Simulation summary

At the r²SCAN level, the (100) facet of cubic Ti₃Zn₂O (space group P4₁32) (Ti termination above Zn) shows an outward relaxation of surface Ti atoms relative to the slab center of -0.11 angstrom.
At the r2SCAN with HSE06 band edges level, an Al-on-Ge antisite defect (Al_{Ge}) in tetragonal CuAlGeS₄ (space group I-4) (remark: further charges may be stable) shows an acceptor ionization energy (0/-1) of 0.65 eV and a trap depth E_c − E_t (0/-1) of 2.33 eV.
According to r2SCAN with HSE06 band edges, a Ni atom occupying a Nb lattice site (Ni_{Nb}) in tetragonal NbO(AsO₄) (space group P4/n) (remark: further charges may be stable) has a number of unpaired electrons in the +2 charge state of 1, a number of unpaired electrons in the +1 charge state of 2, a number of unpaired electrons in the 0 charge state of 1, a number of unpaired electrons in the -1 charge state of 4 and a number of unpaired electrons in the -3 charge state of 2.
At the r2SCAN+rVV10 level, monoclinic NbNiSe₂ (space group P2₁/c) shows an exfoliation energy of 24.0 meV/Å^2, an E_exfol/atom of 70 meV/atom, a monolayer work function of 4.87 eV, a layer height h from lowest to highest nucleus of 4.20 angstrom and a repeat distance per layer in the bulk of 6.64 angstrom.
According to r²SCAN, the (10-10) facet of hexagonal SrGaSbO (space group P6₃mc) (half a plane of Ga₂O₂ termination above SrSb) has a specific surface energy of 0.54 J/m2.
At the r²SCAN level, C on Si's site next to Ge on Si's site in diamond cubic Si (space group Fd-3m) shows an E_b (> 0 is attractive) for C_{Si} (q = 0) + Ge_{Si} (q = 0) → (C_{Si}–Ge_{Si}) (q = 0) of -0.10 eV.
According to r²SCAN, the (0001) facet of hexagonal Hf₅Ge₃ (space group P6₃/mcm) (Hf₃Ge₃ termination above 2 Hf) has a WF of 4.12 eV.
According to r²SCAN, the (01-12) facet of rhombohedral barium orthoborate (space group R-3c) (O termination above Ba, from the bulk band edges) has an E_vac − E_CBM of -0.16 eV.